## Ga dangling bond (backed by two As and one O) with Si in place of the Ga near the interface of Al2O3 on Ga-terminated GaAs(001), depth 0.7 Å in GaAs from interface 1, upper cation-terminated GaAs(001)/Al2O3 interface
TASK results
remark: one site in one model; shallow levels aren't counted; the defect moves or rebonds away from this site
stable charge with the Fermi level at the VBM of GaAs: 2 e
stable charge with the Fermi level at the CBM of GaAs: 0.00 e

## Ga_As near the HfO2/GaAs(110) interface, 5.2 Å from interface 1 toward the GaAs bulk, top (110) GaAs/HfO2 boundary, bonds to 4 Ga
HSE06 results
remark: one site in one model; shallow levels aren't counted
stable charge with the Fermi level at the VBM of GaAs: 1 e
stable charge with the Fermi level at the CBM of GaAs: -2 e

## P vacancy near the pseudomorphic In0.5Ga0.5P/GaAs(001) interface, d_int = 3.5 Å in In0.5Ga0.5P (interface #1), 1NN shell: 2 Ga, 2 In
HISS results
remark: one site in one model; shallow levels aren't counted; includes a wider rearrangement of the stack
stable charge with the Fermi level at the VBM of GaAs: 1 e
stable charge with the Fermi level at the CBM of GaAs: -3 e